Simulation summary

* RuLaAsO [P4/nmm]: mBEEF volume 18 Å³/atom
* GaZnAgSe3 [Cm]: OFR2 volume 24 Å³/atom